dissociative ionization of gas-phase GeCl<sub>3</sub>I by electron impact to give GeCl<sub>2</sub>I⁺ + Cl + 2e⁻; CCSD(T)//ωB97X-D3(BJ) (remark: not checked against measurements); thermochemical threshold energy at 0 K 11.79 eV
zinc-blende AsGa, Pb<sub>Ga</sub>, charge +1, no free-carrier scattering, 1e20 defects/cm³; PBEsol (partly with r2SCAN force constants) + T-matrix and Boltzmann transport (remark: the same calculation in r2SCAN missed its lab check on dopants that give free carriers; the defect's scattering is probably a little low; from a small supercell, whose images affect the defect strongly); lattice thermal conductivity at 200 K 29.3 W/(m K); lattice thermal conductivity at 400 K 16.2 W/(m K); lattice thermal conductivity at 600 K 11.1 W/(m K)
Ni(CH<sub>2</sub>CHCH<sub>2</sub>)<sub>2</sub>/SiH<sub>2</sub>I<sub>2</sub> thermal ALD of NiSi (Ni(CH<sub>2</sub>CHCH<sub>2</sub>)<sub>2</sub> dosed first) on Ni/Si-terminated NiSi(111), doses: 10 Pa for 2 s then 100 Pa for 10 s, with 5 s purges; a mean-field microkinetic model on optB88-vdW//rev-vdW-DF2 (worse than guessing on published processes) (remark: this model missed its lab check; growth from the precursor alone may be false; the model has no sink for the precursor's carbon, so any that stays limits growth; some by-products' volatility is assumed; unlimited, CVD-like growth from an endless supply of gas, with solid C favoured; the amount may depend on the film's assumed reach; the precursor alone deposits more if its residues can form a compound); net Ni growth per cycle (400 °C) 33 atoms/nm²; net Si growth per cycle (400 °C) 38 atoms/nm²
activated complex in the gas-phase conversion of HfCl<sub>4</sub> and Si(OH)(OSiH<sub>3</sub>)<sub>3</sub> into Hf(OSi(OSiH<sub>3</sub>)<sub>3</sub>)Cl<sub>3</sub> and HCl, singlet path; second reactant: a molecular model of a lone silanol; surface modeled: silica; ωB97X-D3(BJ) (remark: another of the model's groups binds in the highest saddle, which may lie too low); Hf-Cl distance (breaking bond) 2.75 Å; Hf-Cl Mayer bond order (breaking bond) 0.41; H-O distance (breaking bond) 1.44 Å; H-O Mayer bond order (breaking bond) 0.20; Hf-O distance (forming bond) 2.11 Å; Hf-O Mayer bond order (forming bond) 0.66
dehydrated amorphous SiO<sub>2</sub> surface exposing strained silicon atoms and bearing 1.4 free OH groups per square nanometer, Ga atom (in C4H10Ga; bonded to 2 C, and to O of the surface) of reacted GaEt3 (split into C4H10Ga (on O) and C2H5 (on Si)), coverage 0.69 per nm²; r2SCAN ΔSCF on r2SCAN+rVV10 geometries (remark: not checked against measurements; one small patch, and a learned potential made the glass; the surface is metastable, as it has a lower form; other products may be lower); core-level Ga 2p3/2 binding-energy shift (relative to Ga bonded to 3 C in gaseous GaEt3) 0.49 eV; initial-state part of the Ga 2p3/2 shift (relative to Ga bonded to 3 C in gaseous GaEt3) 0.91 eV; final-state (screening) part of the Ga 2p3/2 shift (relative to Ga bonded to 3 C in gaseous GaEt3) -0.42 eV
N<sub>2</sub>OSi<sub>2</sub>, lattice O atom given an initial recoil energy, sinoite structure, axes c < b < a, bonded to 2 Si, 200-atom cell at 0 K, kicked along [-0.25 0.08 -1], 75° from pointing at a bonded neighbour, on a line that passes 0.5 Å from the Si atom 4.8 Å ahead; r2SCAN molecular dynamics (remark: this method missed its lab check in oxides; from the kinematics of one head-on collision with a free atom); minimum H ion energy to give the threshold recoil (for any lasting damage) 46.6 eV; minimum He ion energy to give the threshold recoil (for any lasting damage) 16.2 eV; minimum B ion energy to give the threshold recoil (for any lasting damage) 10.8 eV; minimum F ion energy to give the threshold recoil (for any lasting damage) 10.5 eV; minimum Ar ion energy to give the threshold recoil (for any lasting damage) 12.7 eV; minimum As ion energy to give the threshold recoil (for any lasting damage) 17.9 eV
hydroxylated (-111) surface of monoclinic ZrO<sub>2</sub> with 4.5 bridging OH groups per nm², surface Zr atom (bonded to 7 O; 1.2 Å below the surface's top heavy atom; one of 3 alike); r2SCAN+rVV10; shortest bond length Zr-O 2.07 Å; longest bond length Zr-O 2.36 Å
H_i in amorphous InGaZnO<sub>4</sub> with a low mass density of 4.75 g/cm³, 168-atom sample no. 2; r²SCAN (remark: a learned potential made the glass; not checked against measurements; the RPA puts such levels lower in energy); transition level below conduction band (+1/-1, between each charge's most stable site, counting only the hydride at -1) -0.76 eV; transition level below conduction band (+1/-1, between each charge's most stable site) -0.34 eV